Formula & Space group & Case & Functional & Remark & Result & observed \\
\hline
Mo$_4$Ti$_3$ & I4/mmm & (001) plane strained biaxially by +1.6%, remaining dimensions unchanged & PBEsol & - & calculated band gap E$_g$ 0.00 eV & - \\
YSO & Cm & - & r2SCAN & - & directionally averaged hole effective mass (harmonic mean) 1.296 m0 & - \\
ilmenite nickel(II) titanate & R$\bar{3}$ & - & r2SCAN & not the ground state & formation energy from the elements -2.48 eV atom⁻¹ & formation enthalpy = -1201 kJ/mol (298 K) \\
cadmium hafnium titanium oxide (Cd$_2$HfTiO$_6$) & R3 & +3% uniaxial strain parallel to [0001] & PBEsol & - & CBM effective mass 0.68 m0 & - \\
NaC$_9$H$_7$O$_7$ & P$\bar{1}$ & -1.5% [001] uniaxial strain & r²SCAN+D3(BJ) & doubtful & directionally averaged hole effective mass (harmonic mean) 2.498 m0 & - \\
Ta2Zn & Fmmm & +2% uniaxial strain along [010] & WC & - & reflectivity at 589 nm 54.37 %; refractive index at 589 nm 3.100; optical constant k at λ = 589 nm 3.219; refractive index at 193 nm 1.377; optical constant k at λ = 193 nm 2.518 & - \\
AlGa$_3$BAs$_5$ & R3m & - & r2SCAN & doubtful: the gap is so narrow that the bands may be inverted & CBM effective mass 0.09 m0 & - \\
Ni$_4$Pt$_7$ & P$\bar{1}$ & - & r2SCAN & - & net magnetization 0.56 μB/atom & - \\
Zr2MnZn & P4/mmm & at 7.5 GPa & PET-OMat-S (machine-learned potential) & - & atomic volume 16.4 A^3/atom & - \\
Li$_4$OBr$_2$ & I4/mmm & (110)-plane biaxial strain: +1% & PET-OMat-S (machine-learned potential) & - & atomic volume 15.6 A^3/atom & - \\
Zr$_5$Te$_4$ & I4/m & (001)-plane biaxial strain: -1.6% & r2SCAN & - & ε$_{zz}$ (z normal to the (001) plane) 1.220 % & - \\
In$_3$Au$_3$Pt$_3$Cu & P3m1 & - & r2SCAN & doubtful: it includes the strain energy of another functional's geometry & formation energy from the elements -0.24 eV atom⁻¹ & - \\
ordered Sn$_{0.5}$Ge$_{0.5}$Pb$_2$ & P$\bar{3}$m1 & pressurized to 3 GPa & LAK & - & calculated band gap E$_g$ 0.00 eV & - \\
Ga$_6$AuCa & P4/mmm & (001) plane strained biaxially by +3%, remaining dimensions unchanged & r2SCAN & doubtful: the k-mesh, or the interpolation on it, may be too coarse & N(E) within ~0.2 eV of E$_F$ 0.299 states/eV per atom & - \\
LaPt2Ni & P4/mmm & - & BEEF-vdW & - & calculated band gap E$_g$ 0.00 eV & - \\
InGa3P4 & P3m1 & -3% biaxial strain in the (10-10) plane, other dimensions held & GAM & - & CBM effective mass 0.22 m0 & - \\
NiPt$_5$GeSi$_2$ & I$\bar{4}$m2 & - & PET-OMat-S (machine-learned potential) & - & formation energy from the elements -0.56 eV atom⁻¹ & - \\
Al$_4$HgP$_4$Te & R3m & - & SCAN & doubtful: it includes the strain energy of another functional's geometry & formation energy from the elements -0.54 eV atom⁻¹ & - \\
IrSr$_2$H$_5$ & I4mm & - & r2SCAN & - & elastic-constant Debye temperature T$_D$ 321.7 K & - \\
Co$_2$Mo$_3$Nb$_4$ & P$\bar{3}$m1 & - & LDA & - & net magnetization 0.17 μB/atom & - \\
Al$_2$SSe$_2$ & Cc & - & PBEsol & - & atomic volume 23.6 A^3/atom & - \\
NaAlO2 & P63/mmc & - & PBEsol+D3 & - & CBM effective mass 0.36 m0 & - \\
AgSeO2F & No. 11 & lattice fixed to that of NaSeO2F & HSE06 & - & CBM effective mass 1.07 m0 & - \\
In$_2$Ni$_3$AgZr$_2$ & P$\bar{4}$m2 & -1.5% [001] uniaxial strain & SOGGA11 & - & atomic volume 17.5 A^3/atom & - \\